First-principles data

Formula & Space group & System & Theory & Remark & Result \\
\hline
Y$_4$CS$_3$ & I4/mmm & - & vdW-DF3-opt2 & doubtful: it includes the strain energy of another functional's geometry & ΔH$_f$ -1.85 eV atom⁻¹ \\
Sr$_2$ZnAsBi & P2$_1$/m & - & revPBE0 & - & computed largest energy gap near the Fermi level 1.241 eV; computed occupied-unoccupied gap 1.241 eV \\
intermetallic La$_2$Rh$_4$Ga$_3$Al & C222 & Hg incorporated on the Ga sublattice (Hg$_{Ga}$) (5-fold site), substitution level 1/9 & GGA-PBEsol & - & mean density of states in a window of roughly ±0.4 eV centred on E$_F$ 0.546 states/eV per atom \\
Zn3Al2S5Se & R3 & neutral Al-on-Zn antisite, 33-atom cell & r2SCAN meta-GGA & - & average nearest-neighbor outward relaxation at the defect site -0.053 Å; maximum host-atom displacement 0.074 Å \\